Computed values

Calculations on pentakis(dimethylamido)tantalum adsorbed on methyl-functionalized amorphous SiO2 (model of SiOCH) with 2.8 Si-CH3/nm² and 1.4 OH/nm² (cell footprint 1.45 nm²) with optB88-vdW//r2SCAN+rVV10 (remark: not checked against measurements; one patch of a glass that a learned potential made; the slab may have a lower form) yield a molecular adsorption energy (negative if bound) of -1.21 eV.